First-principles data

The reaction O-H* + HfCpCl3 → O-HfCl3* + CpH (HfCpCl3 = trichloro(cyclopentadienyl)hafnium) at a full inhibitor layer of bis(dimethylamino)dimethylsilane (bound by SiMe2(NMe2)2 + H* → SiC4H12N* + C2H7N; 2.1 per nm²) on amorphous SiO₂ surface with an OH density of 4.1 nm⁻² (1.45 nm² cell, gas at 10 Pa) was studied in transition-state theory on optB88-vdW//r2SCAN+rVV10 (remark: not checked against measurements; an unconfirmed saddle; one patch of a glass that a learned potential made; the slab has a lower form; with estimated vibrations), where its log10[k(250 °C)/s⁻¹] for the adsorbed precursor state reacting equals -8.1.

Substitutional Au on the Si site in beta-Si₃N₄ (charge +1, spin 1, about C1 symmetry, nucleus: Si with 4 N at 1.70 to 1.76 Å, 1.76 Å from the atom with the most spin) was studied in r2SCAN on HSE06 geometries, where its net spin within the atom's Voronoi cell equals 0.007 electrons.

gaseous RuOF4 (name: tetrafluorooxoruthenium) was studied in CCSD(T)//ωB97X-D3(BJ) (remark: not checked against measurements; a large triples correction), where its vertical ionization energy equals 12.04 eV and its adiabatic IP equals 11.93 eV.

the reaction H2* → 2 H* on Ru/Si-terminated CsCl-type RuSi(110) was studied in optB88-vdW//rev-vdW-DF2 (remark: the same calculation in rev-vdW-DF2 missed its lab check), where its Ea from the adsorbed reactant equals 0.12 eV and its transition-state energy referenced to the vapor-phase reactant equals -0.14 eV.